Computed values

[SevenNet-0 (machine-learned potential)] Fe2Pt3Ni3 [No. 47], neutral hydrogen at an interstitial site, 32-atom host supercell, chemical potentials taken from the elemental phases: formation enthalpy = 0.3 eV
[rev-vdW-DF2] Mg4YPt2 [No. 136], neutral platinum-site vacancy, 28-atom host supercell, chemical potentials taken from the elemental phases (remark: doubtful: it includes the strain energy of another functional's geometry): formation enthalpy = 2.5 eV
[DFT-LDA] Mg2Cd4ZnSe7 [R3m], neutral Se vacancy (site 4 of 7), 42-atom cell, from the pure elements (remark: doubtful: it includes the strain energy of another functional's geometry): formation enthalpy = 3.3 eV
[GGA-PBEsol] SrRh2B2N [I4/mmm], neutral B vacancy, 30-atom cell, from the pure elements: formation enthalpy = 4.3 eV
[HSE] CsC2O2 [C2/m], neutral H interstitial, 40-atom cell, from the pure elements (remark: doubtful: it relaxed to a cell whose proportions differ from the given one's by over 8%): formation enthalpy = 1.6 eV
[GGA-PBEsol] ScZrSnC [No. 164], neutral tin-site vacancy, 32-atom host supercell, chemical potentials taken from the elemental phases: formation enthalpy = 2.3 eV
[GGA-PBEsol] Mg3Y3PtCuAl [P3], neutral Pt interstitial, 27-atom cell, from the pure elements: formation enthalpy = -1.0 eV
[HSE] Ti3Bi [No. 5], neutral titanium-site vacancy (11-fold site), 32-atom supercell, Ti-rich conditions (remark: doubtful: it includes the strain energy of another functional's geometry): formation enthalpy = 2.1 eV